DFT results

At the GW (G₀W₀@PBE) level, In4P3As (space group Amm2, no. 38) shows a computed E_g of 0.58 eV.
At the GW (G₀W₀@PBE) level, Ga4AsP3 (space group P-43m, no. 215) shows a computed E_g of 1.83 eV. Experiment gives GaP0.75As0.25 (alloy, F-43m) a band gap of 2.12 eV (300 K, indirect, single-crystal epitaxial film, optical measurement).